DFT results

r2SCAN run on F6LiNaTe (space group P312) finished: directionally averaged hole effective mass (harmonic mean) = 1.906 m_e
r2SCAN run on FrAt (space group Pm-3m) finished: directionally averaged hole effective mass (harmonic mean) = 0.925 m_e
r2SCAN+D3(BJ) run on Hf2Zr2SnS10 (space group C2/m), sheet, 2 layers finished: directionally averaged hole effective mass (harmonic mean) = 0.433 m_e
HSE06+D3 run on CdI2-type silicon(IV) sulfide, nanosheet, layer number N = 1 (remark: doubtful: two programs disagree under rVV10) finished: directionally averaged hole effective mass (harmonic mean) = 0.311 m_e
r2SCAN run on Cd3Hg3Mg2Se2Te6 (space group P1) finished: directionally averaged hole effective mass (harmonic mean) = 0.202 m_e, enthalpy of mixing ΔH_mix from the Cm end members MgCd3SeTe3 and MgHg3SeTe3 = 2.033 meV atom⁻¹
r2SCAN+D3(BJ) run on Ca2Cl2S (space group R-3m) (remark: doubtful) finished: directionally averaged hole effective mass (harmonic mean) = 1.019 m_e
HSE06 run on AlAs4Ga3In2Sb2 (space group P1) finished: directionally averaged hole effective mass (harmonic mean) = 0.122 m_e, enthalpy of mixing ΔH_mix from the Cm end members InAl2As2Sb and InGa2As2Sb = -1.897 meV atom⁻¹
r2SCAN run on CuAgAs2O4 (space group P1) finished: directionally averaged hole effective mass (harmonic mean) = 1.490 m_e, Hill-averaged shear modulus GH = 16.77 GPa, E_Hill = 42.71 GPa, enthalpy of mixing ΔH_mix from the C2 end members CuAsO2 and AgAsO2 = 28.78 meV atom⁻¹